| Crystal | Symmetry | Method | Remark | Result | measured |
|---|---|---|---|---|---|
| double perovskite Ba2TmSbO6 | - | r2SCAN shifted to the HSE06 gap | 4f levels left out | n∞ 1.93; high-frequency dielectric constant 3.73; n(589 nm) 1.96; reciprocal dispersive power 48; optical absorption edge at 1 μm⁻¹ (direct transitions only) 6.04 eV; computed offset of the absorption onset above the band gap 0.51 eV | - |
| K2PtCl4F2 | I4/mmm | r2SCAN shifted to the HSE06 gap | - | n∞ 1.78; high-frequency dielectric constant 3.18; n(589 nm) 1.83; zero-frequency electronic birefringence Δn(0) 0.188; double refraction for 589 nm light 0.222; reciprocal dispersive power 23 | - |
| KNa2YSi6O15 | Imma | r2SCAN shifted to the HSE06 gap | - | n∞ 1.55; high-frequency dielectric constant 2.39; n(589 nm) 1.56; zero-frequency electronic birefringence Δn(0) 0.007; double refraction for 589 nm light 0.007; reciprocal dispersive power 75 | - |
| ScSnO2F | P4mm | r2SCAN shifted to the HSE06 gap | - | n∞ 2.09; high-frequency dielectric constant 4.35; n(589 nm) 2.16; zero-frequency electronic birefringence Δn(0) 0.083; double refraction for 589 nm light 0.071; reciprocal dispersive power 19 | - |
| Ag3Cd2RuO6 | C2/m | r2SCAN shifted to the HSE06 gap | - | n∞ 2.63; high-frequency dielectric constant 6.89; n(589 nm) 3.10; zero-frequency electronic birefringence Δn(0) 0.013; double refraction for 589 nm light 0.478; optical absorption edge at 1 μm⁻¹ (direct transitions only) 1.72 eV | - |
| Na3In2RhO6 | C2/m | r2SCAN shifted to the HSE06 gap | - | n∞ 1.99; high-frequency dielectric constant 3.97; n(589 nm) 2.05; zero-frequency electronic birefringence Δn(0) 0.145; double refraction for 589 nm light 0.167; reciprocal dispersive power 24 | - |
| La3O3S | R-3 | r2SCAN shifted to the HSE06 gap | - | n∞ 2.58; high-frequency dielectric constant 6.64; n(589 nm) 2.11; zero-frequency electronic birefringence Δn(0) 0.069; double refraction for 589 nm light 0.354; optical absorption edge at 1 μm⁻¹ (direct transitions only) 1.07 eV | - |
| SbF3 | P4/nmm | r2SCAN+rVV10 shifted to the HSE06 gap | - | n∞ 1.58; high-frequency dielectric constant 2.49; n(589 nm) 1.62; zero-frequency electronic birefringence Δn(0) 0.135; double refraction for 589 nm light 0.158; reciprocal dispersive power 22 | SbF3 (Ama2): refractive index = 1.667 (at 589 nm, greatest principal value) |
| RbHgRhCl6 | P312 | r2SCAN+rVV10 shifted to the HSE06 gap | - | n∞ 1.86; high-frequency dielectric constant 3.46; n(589 nm) 1.92; zero-frequency electronic birefringence Δn(0) 0.071; double refraction for 589 nm light 0.088; reciprocal dispersive power 20 | - |
| Pb4PoS3 | Amm2 | r2SCAN+rVV10 shifted to the HSE06 gap | - | n∞ 4.03; high-frequency dielectric constant 16.2; n(589 nm) 5.35; zero-frequency electronic birefringence Δn(0) 0.064; double refraction for 589 nm light 0.422; optical absorption edge at 1 μm⁻¹ (direct transitions only) 1.08 eV | - |
| Rb2UF8 | Imm2 | r2SCAN shifted to the HSE06 gap+SOC | - | n∞ 1.59; high-frequency dielectric constant 2.53; n(589 nm) 1.62; zero-frequency electronic birefringence Δn(0) 0.045; double refraction for 589 nm light 0.049; reciprocal dispersive power 24 | - |
| Tl2NpGeSe4 | P2/m | r2SCAN+rVV10 shifted to the HSE06 gap | - | n∞ 3.29; high-frequency dielectric constant 10.8; n(589 nm) 3.94; zero-frequency electronic birefringence Δn(0) 0.096; double refraction for 589 nm light 0.364; optical absorption edge at 1 μm⁻¹ (direct transitions only) 1.34 eV | - |
| Na4InRh3O8 | R-3m | r2SCAN shifted to the HSE06 gap | - | n∞ 2.17; high-frequency dielectric constant 4.72; n(589 nm) 2.26; zero-frequency electronic birefringence Δn(0) 0.252; double refraction for 589 nm light 0.294; reciprocal dispersive power 17 | - |
| MgCo3O(PO4)3 | P-1 | r2SCAN+U shifted to the HSE06 gap | - | n∞ 2.01; high-frequency dielectric constant 4.03; n(589 nm) 2.22; zero-frequency electronic birefringence Δn(0) 0.138; double refraction for 589 nm light 0.274; optical absorption edge at 1 μm⁻¹ (direct transitions only) 2.35 eV | - |
| Rb3Na3CdBr8 | R-3m | r2SCAN+rVV10 shifted to the HSE06 gap | - | n∞ 1.68; high-frequency dielectric constant 2.83; n(589 nm) 1.71; zero-frequency electronic birefringence Δn(0) 0.005; double refraction for 589 nm light 0.006; reciprocal dispersive power 33 | - |
| Cu4In3AlSe8 | P1 | r2SCAN shifted to the HSE06 gap | - | n∞ 2.87; high-frequency dielectric constant 8.26; n(589 nm) 3.11; zero-frequency electronic birefringence Δn(0) 0.031; double refraction for 589 nm light 0.068; optical absorption edge at 1 μm⁻¹ (direct transitions only) 1.12 eV | - |
| Yb2Zn(SO4)2(TeO3)2 | P-1 | r2SCAN shifted to the HSE06 gap | - | n∞ 1.70; high-frequency dielectric constant 2.88; n(589 nm) 1.71; zero-frequency electronic birefringence Δn(0) 0.067; double refraction for 589 nm light 0.071; reciprocal dispersive power 56 | - |
| BaLa2F8 | C2/m | r2SCAN shifted to the HSE06 gap | - | n∞ 1.55; high-frequency dielectric constant 2.40; n(589 nm) 1.56; zero-frequency electronic birefringence Δn(0) 0.016; double refraction for 589 nm light 0.017; reciprocal dispersive power 87 | - |
| RbTh2(PO4)3 | C2/c | r2SCAN shifted to the HSE06 gap | - | n∞ 1.72; high-frequency dielectric constant 2.95; n(589 nm) 1.73; zero-frequency electronic birefringence Δn(0) 0.037; double refraction for 589 nm light 0.038; reciprocal dispersive power 70 | - |
| C10H10N4 | P21212 | r2SCAN+rVV10 shifted to the HSE06 gap | - | n∞ 1.79; high-frequency dielectric constant 3.21; n(589 nm) 1.83; zero-frequency electronic birefringence Δn(0) 0.363; double refraction for 589 nm light 0.410; reciprocal dispersive power 25 | - |
| Rb2Ce2VSe6 | C2/m | r2SCAN+rVV10 shifted to the HSE06 gap | - | n∞ 3.48; high-frequency dielectric constant 12.1; n(589 nm) 2.84; zero-frequency electronic birefringence Δn(0) 1.587; double refraction for 589 nm light 0.385; optical absorption edge at 1 μm⁻¹ (direct transitions only) 0.26 eV | - |
| Sr4NF5 | Immm | r2SCAN shifted to the HSE06 gap | - | n∞ 1.70; high-frequency dielectric constant 2.88; n(589 nm) 1.75; zero-frequency electronic birefringence Δn(0) 0.022; double refraction for 589 nm light 0.038; reciprocal dispersive power 15 | - |
| Cs2ThUS6 | Fm-3m | r2SCAN+rVV10 shifted to the HSE06 gap | - | n∞ 2.59; high-frequency dielectric constant 6.68; n(589 nm) 3.92; optical absorption edge at 1 μm⁻¹ (direct transitions only) 2.09 eV; computed offset of the absorption onset above the band gap 0.53 eV; optical absorption edge at 10 μm⁻¹ (direct transitions only) 2.13 eV | - |
| CaMg14ZnO16 | P4/mmm | r2SCAN shifted to the HSE06 gap | - | n∞ 1.72; high-frequency dielectric constant 2.97; n(589 nm) 1.74; zero-frequency electronic birefringence Δn(0) 0.008; double refraction for 589 nm light 0.008; reciprocal dispersive power 60 | - |